{"compound": "transition state for diffusion of S into the stepped Ir(211) surface", "system": "S at 1.4 at./nm², between its strongest binding sites on the surface and within 2.15 Å below it", "method": "rev-vdW-DF2", "remark": "the saddle leads to a state with a displaced host atom", "maximum host-atom displacement Δr_max [Å]": 1.66, "strain energy in the host matrix [eV]": 3.36}
{"compound": "F in-diffusion saddle point for the mixed Si–Ti termination of Ti5Si3(0001)", "system": "the weakest-bound atom of a 10.4 F atoms/nm² adlayer (5 per cell), others kept on the surface, between its most stable site within 2.15 Å below the surface and that 2.15–4.3 Å deep", "method": "rev-vdW-DF2", "largest F-induced displacement of a host atom (all F atoms in the cell combined) [Å]": 0.58, "energy cost of the host-lattice distortion caused by all F atoms in the cell together [eV]": 2.34}
{"compound": "interstitial H in the Mo(111) subsurface", "system": "H coverage 9.7 atoms/nm² (5 per cell), most weakly bound atom at its most stable site 2.15–4.3 Å below the surface, the rest staying adsorbed", "method": "rev-vdW-DF2", "largest H-induced displacement of a host atom (all H atoms in the cell combined) [Å]": 0.20, "energy cost of the host-lattice distortion caused by all H atoms in the cell together [eV]": 0.46}
{"compound": "transition-state structure for O diffusing into the Ru(10-10) slab", "system": "O coverage 14.4 nm⁻² (10 per cell), least strongly bound atom between its lowest-energy surface and subsurface (depth ≤ 2.15 Å) sites, others stay on the surface", "method": "rev-vdW-DF2", "largest O-induced displacement of a host atom (all O atoms in the cell combined) [Å]": 1.26, "energy cost of the host-lattice distortion caused by all O atoms in the cell together [eV]": 4.79}